r²SCAN+U gives SrFeTeO6 (P-31c) a Pugh's ratio B/G of 2.21, a longitudinal elastic wave velocity (vl) of 5.68 km s⁻¹, a transverse speed of sound of 3.02 km s⁻¹, a mean acoustic wave velocity of 3.37 km s⁻¹, a characteristic Debye temperature Θ of 419 K and a minimum lattice thermal conductivity of 1.1 W/m-K. r2SCAN predicts that YPtGe2 (Cmcm) (remark: metallic, and in good metals electrons carry most of the heat) has a Pugh's ratio B/G of 3.49, a longitudinal elastic wave velocity (vl) of 4.15 km s⁻¹, a transverse speed of sound of 1.89 km s⁻¹, a mean acoustic wave velocity of 2.13 km s⁻¹, a characteristic Debye temperature Θ of 236 K and a minimum lattice thermal conductivity of 0.61 W/m-K. r2SCAN predicts that CaAg2Se2 (P-3m1) has a Pugh's ratio B/G of 2.38, a longitudinal elastic wave velocity (vl) of 3.87 km s⁻¹, a transverse speed of sound of 2.01 km s⁻¹, a mean acoustic wave velocity of 2.25 km s⁻¹, a characteristic Debye temperature Θ of 235 K and a minimum lattice thermal conductivity of 0.54 W/m-K. r2SCAN predicts that ZrPd5Sn (P4/mmm) (remark: metallic, and in good metals electrons carry most of the heat) has a Pugh's ratio B/G of 2.83, a longitudinal elastic wave velocity (vl) of 4.73 km s⁻¹, a transverse speed of sound of 2.32 km s⁻¹, a mean acoustic wave velocity of 2.60 km s⁻¹, a characteristic Debye temperature Θ of 299 K and a minimum lattice thermal conductivity of 0.78 W/m-K.